Computed values

[r²SCAN] TiHfSn2O6 in I4mm, no. 107: formation energy = -2.54 eV per atom
[GGA-PBEsol] InScN2 in I-42d: formation energy = -0.86 eV per atom
[r²SCAN] Sn2GeSiO8 in Cmmm (remark: doubtful: it includes the strain energy of another functional's geometry): formation energy = -2.05 eV per atom
[GGA-PBEsol] PbGe2SiO8 in P2: formation energy = -1.64 eV per atom